First-principles data

Compound  Symmetry  Case  Method  Remark  Result
diamond cubic Si  Fd-3m  (Bi_Si–Cl_i) defect complex, charge 0, atom: Bi with 9 Si at 2.61 to 3.36 Å and 1 Cl at 2.71 Å, part of the defect  r²SCAN ΔSCF  such values missed their lab check, which had only other elements; one k-point can split like atoms by about 0.3 eV; the frozen core may make Bi's shifts too large  Bi 4f core-level shift with respect to Bi_Si in the +1 charge state -0.95 eV; initial-state contribution to the Bi 4f core-level shift relative to substitutional Bi on the Si site in charge state +1 -0.74 eV; final-state contribution to the Bi 4f core-level shift relative to Bi on the Si site in charge state +1 -0.21 eV
zinc blende InP  -  Ta_In center, neutral, 2 unpaired electrons, 1e20 defects/cm³, 300 K, relaxation-time approximation  HSE06 (partly with r²SCAN force constants) + T-matrix and Boltzmann transport  the same calculation in r2SCAN missed its lab check; leaves out scattering by the defect's spin or reorientation; from a small supercell, whose images affect the defect strongly  phonon frequency at 50% cumulative lattice thermal conductivity 1.4 THz; phonon mean free path at 50% cumulative thermal conductivity 440 nm